Within DFT-r2SCAN, Zn on Ga's site next to interstitial H in wurtzite GaN (P63mc) (charge 0, C3v symmetry, local vibrational mode: the highest of 3, mainly a stretch of N-H) is found to have a fractional contribution of the defect's hydrogen atom to the kinetic energy of the mode of 0.94, a fraction of the mode's kinetic energy on one N atom 1.01 Å from the defect H atom of 0.06 and a polar angle θ of the displacement relative to c (defect H) of 0 °.

A P atom occupying a Ga lattice site (P_Ga) in β-gallium oxide (charge +2, at a 4-fold site of Ga, Cs symmetry, local vibrational mode: the 2nd highest of 4) was studied in DFT-r2SCAN, where its fractional contribution of the defect's phosphorus atom to the kinetic energy of the mode equals 0.44, its fraction of the mode's kinetic energy on one O atom 1.56 Å from the defect P atom equals 0.28 and its fraction of the mode's kinetic energy on one O atom 1.57 Å from the defect P atom equals 0.25.

Interstitial H next to interstitial N in 4H-SiC (P63mc) (4H polytype, charge 0, Cs symmetry, local vibrational mode: the 8th highest of 8, mostly of atoms other than the defect's H and N, in a phonon gap) was studied in DFT-r2SCAN, where its greater of the fractional contributions to the mode kinetic energy from the 2 Si neighbours 1.69 Å away from the N of the defect equals 0.16, its kinetic energy fraction of the mode localized on a C neighbor at 1.09 Å from the defect H equals 0.11, its kinetic energy fraction of the mode localized on the smaller contributor of the 2 Si neighbors at 1.69 Å from the defect N equals 0.07, its fraction of the mode's kinetic energy on a nearby Si atom (larger contribution of 2 such atoms) equals 0.07, its fractional contribution of a nearby silicon atom to the kinetic energy of the mode (lesser of 2 such contributions) equals 0.07 and its squared amplitude of the normalized mass-weighted eigenvector on a C atom close to the defect equals 0.02.

Within DFT-r2SCAN, a pair made of a B atom occupying a Si lattice site and a Ti atom occupying a Si lattice site (B_Si–Ti_Si) in beta-silicon nitride (P6_3/m) (charge -1, Cs symmetry, local vibrational mode: the 3rd highest of 3, mostly of atoms other than the defect's B, in a phonon gap) (remark: may lie within the host's longitudinal optical band) is found to have a fraction of the mode's kinetic energy on one N atom 1.56 Å from the defect B atom of 0.21, a fraction of the mode's kinetic energy on one N atom 1.61 Å from the defect B atom of 0.12, a fraction of the mode's kinetic energy on one N atom 1.60 Å from the defect B atom of 0.12, a fraction of the mode's kinetic energy on one N atom 1.67 Å from the defect B atom of 0.11, a squared amplitude of the normalized mass-weighted eigenvector on a Ti atom close to the defect of 0.04 and a fraction of the mode's kinetic energy on a nearby Si atom (larger contribution of 2 such atoms) of 0.04.

Within DFT-r2SCAN, a pair made of an interstitial H atom and an interstitial H atom (H_i–H_i) in silicon (Si) (charge 0, nearly D2d symmetry, local vibrational mode: the 2nd highest of 4, mainly a rattling of the whole H2 molecule) is found to have a mode kinetic energy fraction on one of the two defect H atoms of 0.53, an E_kin(atom)/E_kin(mode) for the other of the two H atoms in the defect of 0.43 and a vibration angle from a ⟨100⟩ direction for one of the two defect H atoms of 20 °.

F on O's site next to Hf on Si's site in alpha-quartz SiO2 (P3221) (charge +1, C1 symmetry, local vibrational mode: the only one found about its light atoms, mainly a stretch of Si-F, in a phonon gap) was studied in DFT-r2SCAN (remark: further local modes may be missing), where its fractional contribution of the defect's fluorine atom to the kinetic energy of the mode equals 0.46, its kinetic energy fraction of the mode localized on a Si neighbor at 1.58 Å from the defect F equals 0.44 and its polar angle θ of the displacement relative to c (defect F) equals 71 °.

Within DFT-r2SCAN, Mg on Hf's site next to interstitial H in monoclinic HfO2 (P21/c) (charge -1, C1 symmetry, local vibrational mode: the highest of 3, mainly a stretch of O-H) is found to have a fractional contribution of the defect's hydrogen atom to the kinetic energy of the mode of 0.94 and a fraction of the mode's kinetic energy on one O atom 0.99 Å from the defect H atom of 0.06.

Within DFT-r2SCAN, a pair made of a Sc atom occupying an Al lattice site and an interstitial H atom (Sc_Al–H_i) in aluminum nitride (AlN) (charge -1, Cs symmetry, local vibrational mode: the 2nd highest of 3) is found to have a fractional contribution of the defect's hydrogen atom to the kinetic energy of the mode of 0.97 and a polar angle θ of the displacement relative to c (defect H) of 90 °.